{"compound": "Li2InGaS4", "space_group": "I-4", "method": "MACE-MPA-0 (machine-learned potential)", "remark": "without LO-TO splitting", "maximum zone-center phonon frequency (no LO-TO splitting) [cm⁻¹]": 369}
{"compound": "AuAgIn2O4", "space_group": "P-6m2", "system": "at 4 GPa", "method": "DFT-r2SCAN", "remark": "without LO-TO splitting", "maximum zone-center phonon frequency (no LO-TO splitting) [cm⁻¹]": 684}
{"compound": "monoclinic Zn3Al", "space_group": "C2/m", "system": "+2% biaxial strain parallel to (010)", "method": "DFT-r2SCAN", "remark": "without LO-TO splitting", "maximum zone-center phonon frequency (no LO-TO splitting) [cm⁻¹]": 267}
{"compound": "trigonal CaMn2O8", "space_group": "P-3m1", "method": "rVV10", "remark": "without LO-TO splitting", "maximum zone-center phonon frequency (no LO-TO splitting) [cm⁻¹]": 960}
{"compound": "NbSi2C3", "space_group": "Imm2", "method": "DFT-HSE06", "near-Fermi-level density of states (DOS, window half-width ≈ 0.2 eV) [states/eV per atom]": 0.286, "Voigt–Reuss–Hill shear modulus [GPa]": 92.60, "Hill Young's modulus E_H [GPa]": 243.1, "Poisson's ratio ν_H in the Hill approximation": 0.313, "polycrystalline longitudinal sound velocity [km/s]": 8.716, "S-wave velocity of the polycrystalline material [km/s]": 4.549}
{"compound": "Cs3AuBr2", "space_group": "I4/mmm", "system": "on the lattice of Cs3AuI2", "method": "N12", "remark": "without LO-TO splitting", "maximum zone-center phonon frequency (no LO-TO splitting) [cm⁻¹]": 61}
{"compound": "Hf2Nb2N3", "space_group": "Imm2", "system": "on the lattice of Hf2W2N3", "method": "DFT-PBEsol", "near-Fermi-level density of states (DOS, window half-width ≈ 0.2 eV) [states/eV per atom]": 0.382}
{"compound": "monoclinic Sc2InGa3N6", "space_group": "Pm", "method": "SevenNet-l3i5 (machine-learned potential)", "formation energy per atom [eV/atom]": -0.59}
{"compound": "La3P2S", "space_group": "P-3m1", "method": "PBEsol+D3(BJ)", "computed energy band gap [eV]": 0.00}
{"compound": "tetragonal ScNi5Al4", "space_group": "P4/mmm", "method": "vdW-DF3-opt2", "near-Fermi-level density of states (DOS, window half-width ≈ 0.2 eV) [states/eV per atom]": 0.504}
{"compound": "Ge2BiGaTe5", "space_group": "Cm", "system": "on the lattice of Ge2BiSbTe5", "method": "DFT-PBEsol", "remark": "without LO-TO splitting", "maximum zone-center phonon frequency (no LO-TO splitting) [cm⁻¹]": 189}
{"compound": "orthorhombic SrPtNi", "space_group": "Imma", "method": "vdW-DF2", "mean atomic volume [Å³/atom]": 20.5}